Computed values

Ga3Al5As8 (P1)
functional: DFT-LDA
computed smallest direct gap: 1.133 eV

LiHfRhPb (F-43m)
functional: HSE06 hybrid DFT
computed smallest direct gap: 2.071 eV
shear modulus (Hill average): 62.85 GPa
Young's modulus (Hill average): 162.8 GPa
elastic constant C11: 186.9 GPa
elastic constant C12: 105.6 GPa
elastic constant C44: 84.16 GPa